At the r2SCAN+U level, Cs2RbVCl6 in Fm-3m shows a total magnetic moment per atom of 0.20 μ_B/atom. According to DFT-r2SCAN, NaScPb in F-43m has a formation energy of -0.22 eV per atom. At the DFT-PBEsol level, GaTaO4 in Cmmm shows a total magnetic moment per atom of 0.00 μ_B/atom. At the DFT-PBE level, VPd2 in Immm shows a bulk modulus of 194 GPa. At the DFT-r2SCAN level, Ag2RuNbO6 in R3 shows a computed band-gap energy of 0.92 eV. According to DFT-PBE, SmFe2SiC in Cmcm (no spin) has a formation energy of -0.47 eV per atom. According to r2SCAN+U, NaMnB2O5 in P-1 (element: Na) has an energy above hull after full Na removal of 199 meV/atom. At the r2SCAN+rVV10 level, Na2Pd2In3 in P-3m1 (no spin) shows a D_calc of 5.95 g/cc, a cohesive energy of 3.04 eV per atom and a DOS at E_F of 0.464 per eV per atom. According to DFT-r2SCAN, Fe2O3 in C2/m has a largest local moment of 3.81 μ_B, a magnetization of 0.00 T and a ferromagnetic stabilization energy relative to the lowest competing magnetic order of -170 meV per magnetic atom. When Fe2O3 (α, corundum, R-3c) is measured, the ordered moment is 5 μB (for Fe, approximate, neutron diffraction). When Fe2O3 (γ) is measured, the saturation magnetisation is 0.503 T. According to DFT-r2SCAN, FeRh2Zn in Fm-3m has a total magnetic moment per atom of 1.10 μ_B/atom. At the DFT-PBE level, Ni3Be4B3 in P63mc shows a formation energy of -0.20 eV per atom. According to r2SCAN+rVV10, Na2TeI6 in P-31c has a D_calc of 4.49 g/cc, a signed distance to the hull of all other phases (positive above) of -4 meV/atom and a cohesive energy of 2.23 eV per atom.